Calculations on a nearest-neighbor Li<sub>i</sub>–N<sub>O</sub> pair in baddeleyite-type HfO<sub>2</sub> (in its lowest form at each charge) with HSE (remark: the pair may not be bound; the supercell may bias an open shell's anisotropy; not checked against measurements) yield a lowest principal value of the elastic dipole (positive if it expands the crystal) (charge +3, Fermi level at the valence band top) of 3.9 eV, a middle principal value of the elastic dipole (positive if it expands the crystal) (charge +3, Fermi level at the valence band top) of 10.3 eV and a highest principal value of the elastic dipole (positive if it expands the crystal) (charge +3, Fermi level at the valence band top) of 12.9 eV.

Calculations on cyclo[CCCHCHCH] adsorbed on Si/Ti-terminated C54-TiSi2(131) (axes a < b < c) with RPBE//rev-vdW-DF2 (remark: the same calculation in rev-vdW-DF2 missed its lab check) yield a formation energy (against CH4(g) and H2(g)) of 6.14 eV.

With a collision-limit estimate on PBE0-D3(BJ), we obtain for the gas-phase reaction [Ca(Me-amd)2]2 → 2 Ca(Me-amd)2 (Me-amd: N,N'-dimethylacetamidinato) (remark: not checked against measurements) a log10 of an upper bound on the high-pressure rate constant in s⁻¹ (200 °C) of -0.1, a log10 of an upper bound on the high-pressure rate constant in s⁻¹ (300 °C) of 3.3 and a log10 of an upper bound on the high-pressure rate constant in s⁻¹ (400 °C) of 5.7.

Calculations on cyclo[CH2CH2CH2CH2CH2CH2] adsorbed on Ru(0001) with r2SCAN+rVV10//rev-vdW-DF2 (remark: the same calculation in rev-vdW-DF2 missed its lab check on binding energies) yield a harmonic free energy of adsorption at 10 Pa (200 °C) of 0.17 eV, a harmonic free energy of adsorption at 10 Pa (300 °C) of 0.39 eV and a harmonic free energy of adsorption at 10 Pa (400 °C) of 0.62 eV.